Calculated properties

We ran mBEEF on TiAgCl6 (P-1) and found that its max. atomic spin moment ms is 0.353 μ_B.